Simulation summary

Within PBE0@PBE, ZrSi5N8 (space group I-4) (on the lattice of GeSi5N8) is found to have a calculated direct band gap of 5.744 eV. Within revPBE+D3(BJ), a two-dimensional (2D) nanosheet of Bi<sub>2</sub>Te<sub>3</sub> is found to have a calculated direct band gap of 1.284 eV.